[HSE] theta-Al2O3 in C2/m, Mg_Al–Si_Al complex, charge +1, spin 1/2, on the Al site with 4 O at a mean 1.77 Å and the Al site with 6 O at a mean 1.93 Å, about C1 symmetry, nucleus: Al with 6 O at 1.87 to 1.96 Å, 1.96 Å from the atom with the most spin (remark: HSE06, which gave the structure, may spread the hole too far; the isotropic part lacks core polarization): principal ²⁷Al hyperfine value (smallest in size) = -13.5 MHz, principal ²⁷Al hyperfine value (middle in size) = -16.6 MHz, principal ²⁷Al hyperfine value (largest in size) = -16.7 MHz
[HSE] wurtzite AlN in P6_3mc, W_Al defect, charge +1, spin 1, about C3v symmetry, nucleus: Al with 4 N at 1.87 to 1.90 Å, 3.19 Å from the atom with the most spin, mean of 6 alike (remark: the isotropic part lacks core polarization): principal ²⁷Al hyperfine value (smallest in size) = 8.73 MHz, principal ²⁷Al hyperfine value (middle in size) = 9.20 MHz, principal ²⁷Al hyperfine value (largest in size) = 11.9 MHz